DFT results

BaCaAg$_2$As$_2$(0001) slab in P$\bar{3}$m1, top layer a half layer of Ba, then As; r2SCAN+rVV10 (remark: The ionisation energy lies outside the usual range, so it may be wrong); theoretical gap at face 0.00 eV
BaMg2 in P63/mmc, (10-11) surface, ending in Ba over Ba and 2 Mg; r2SCAN; work function 2.12 eV
K2HfH6 in P-62m, Tb on K's site; HSE06 (remark: 4f levels left out); transition level above valence band (+2/+1) 3.53 eV; transition level below conduction band (+2/+1) 1.36 eV; transition level above valence band (+1/0) 4.05 eV; transition level below conduction band (+1/0) 0.84 eV; transition level above valence band (0/-1) 4.63 eV; transition level below conduction band (0/-1) 0.25 eV
BaMg$_3$(CO$_3$)$_4$ in R32, missing O atom (v$_{O}$), 18f site at (0.01, 0.22, 0.2), most favorable growth conditions for the defect; r2SCAN with HSE06 band edges (remark: further charges may be stable); formation energy with Fermi level in mid gap 2.20 eV
InAlN2 in Pna21, (100) surface, ending in InN over Al, from the bulk band edges; r2SCAN; electron affinity 3.80 eV
HfZrO4 in Pc, Mg on Hf's site next to Sc on Hf's site, an ordered alloy; HSE06 (remark: the host may rearrange around Mg_Hf–Sc_Hf(+1)); net spin moment (charge +1) 2 μB
SrIn$_2$Se$_4$ in Fddd, N dopant on a Se site (N$_{Se}$), site multiplicity 32, Wyckoff letter h, frac. coords 0.01 0.0 0.16; r2SCAN+rVV10 with HSE06 band edges; zero phonon line (electron capture at charge 0) 1.68 eV; relaxation energy (electron capture at charge 0) 0.70 eV; mean phonon energy (electron capture at charge 0) 16 meV; lower bound on the Huang Rhys factor (electron capture at charge 0) 44.6; classical barrier to nonradiative capture (electron capture at charge 0) 0.34 eV; emission peak if radiative (electron capture at charge 0) 0.98 eV
ScWN$_3$ in R3c, N self-interstitial (N$_{i}$); r2SCAN with HSE06 band edges (remark: further charges may be stable); transition level above valence band (+5/+1) 1.67 eV; transition level below conduction band (+5/+1) 0.77 eV; transition level above valence band (+1/-1) 1.75 eV; transition level below conduction band (+1/-1) 0.69 eV
ordered crystalline InGaZnO$_4$, interstitial N (N$_{i}$) diffusion, 3+ charge state; RPA+ on HSE06's orbitals (remark: this method missed its lab check); migration barrier (along [0 1 0]) 0.97 eV
Ir3Sn7 in Im-3m, (110) surface, ending in half a plane of Sn over Sn and Ir and, on the other side, ending in half a plane of Sn over IrSn2; r2SCAN; mean surface energy 0.84 J/m²; mean tensile surface stress averaged over directions 1.4 N/m
CaTiF$_6$(110) slab in Fm$\bar{3}$m, top layer 2 F, then CaTiF$_2$; r2SCAN; surface energy 0.58 J/m2
BaCaPdZn in R3m; r2SCAN+rVV10; layer net moment 0.56 μB per formula unit; layer thickness between outermost nuclei 3.88 Å; layer strain when freed 0.4 %; layer spacing in the crystal 7.70 Å; shortest contact between layers 4.50 Å
zinc-blende InP in F-43m, O on P's site next to O on P's site; HSE06; transition level above valence band (+2/0) 0.69 eV; transition level below conduction band (+2/0) 0.66 eV
ZnO, Ag-Si pair (Ag$_{Zn}$–Si$_{Zn}$); r2SCAN; transition level above valence band (+2/+1) -0.21 eV
Sr$_4$As$_2$O(001) slab in I4/mmm, top layer Sr, then As, from the bulk band edges; HSE06; ionization energy 3.71 eV
CuAu-ordered In$_{0.5}$Al$_{0.5}$As, C dopant on an As site (C$_{As}$); HSE06; transition level above valence band (0/-1) 0.04 eV; transition level below conduction band (0/-1) 1.49 eV
InAsS(100) slab in P2$_1$/m, top layer S, then In; r2SCAN+rVV10; work function 4.52 eV
h-BN in P6$_3$/mmc, Be-C pair (Be$_{B}$–C$_{B}$); HSE06; net spin moment (charge 0) 0 μB; net spin moment (charge -1) 1 μB
Ba$_2$ZnSi$_2$O$_7$ in C2/c, Li dopant on a Zn site (Li$_{Zn}$), Δμ at the growth limit of lowest defect ΔH$_f$; r2SCAN with HSE06 band edges (remark: further charges may be stable); formation energy with Fermi level at valence band top (charge 0) 1.37 eV; formation energy with Fermi level at valence band top (charge -1) 2.90 eV
Be2SnGeP4 in I-4, O on P's site; r2SCAN with HSE06 band edges; unpaired electrons (charge +1) 0.00; unpaired electrons (charge 0) 1; unpaired electrons (charge -1) 0.00
La$_5$Co$_2$(001) slab in C2/c, top layer Co, then La; r2SCAN; tensile surface stress averaged over directions 0.9 N/m
double perovskite Sr$_2$NdTaO$_6$, Li dopant on a Sr site (Li$_{Sr}$); HSE06 (remark: 4f levels left out); transition level above valence band (+1/-1) 0.90 eV; transition level below conduction band (+1/-1) 4.38 eV
Cu2IrO5 in C2/c, (20-1) surface, ending in O over O and Cu; r2SCAN; work function 5.92 eV
D03 Cu$_3$Al, isolated Ca solute atom; r2SCAN (remark: it replaces Al); heat of solution at saturation 2.12 eV; change of volume 12.6 Å³ per solute atom
Ni$_x$Zn$_{1-x}$TiO$_3$ (x = 0.375) in R$\bar{3}$, substitutionally disordered alloy; HSE06; theoretical band gap 4.34 eV
Na$_2$Li(NH$_2$)$_3$ in P4$_2$/m, N self-interstitial (N$_{i}$); DD-RSH-CAM; transition level above valence band (+1/0) 2.69 eV; transition level below conduction band (+1/0) 3.50 eV; transition level above valence band (0/-1) 5.21 eV; transition level below conduction band (0/-1) 0.99 eV
Na$_2$TeO$_3$(001) slab in P2$_1$/c, top layer O (out of NaO$_2$), then Te (out of TeO), O (out of TeO), NaO (out of NaO$_2$), Na, Na, NaO$_2$, TeO, TeO, NaO$_2$ and Na, from the bulk band edges; r2SCAN; electron affinity 1.99 eV
Mn$_3$Si(001) slab in Pmmn, top layer 2 Mn, then Si; r2SCAN; surface energy 1.62 J/m2
MgHg2Te3 in Cmc21, (010) surface, ending in MgHg2Te3 over MgHg2Te3, from the bulk band edges; r2SCAN+rVV10; ionization energy 5.42 eV
RbHfF$_5$ in Cmce, missing F atom (v$_{F}$), at (x, y, z) = (0.14, 0.21, 0.29), Wyckoff 16g; r2SCAN with HSE06 band edges; zero phonon line (hole capture at charge 0) 6.88 eV; relaxation energy (hole capture at charge 0) 2.17 eV; mean phonon energy (hole capture at charge 0) 42 meV; lower bound on the Huang Rhys factor (hole capture at charge 0) 52.2; classical barrier to nonradiative capture (hole capture at charge 0) 2.55 eV; emission peak if radiative (hole capture at charge 0) 4.71 eV
BaZnOS in Cmcm, (001) surface, ending in half a plane of BaZnS over O, from the bulk band edges; HSE06; electron affinity 1.24 eV
Na$_2$MgSn(10$\bar{1}$0) slab in P6$_3$/mmc, top layer a half layer of Mg, then Na$_2$Sn, from the bulk band edges; HSE06; electron affinity 2.56 eV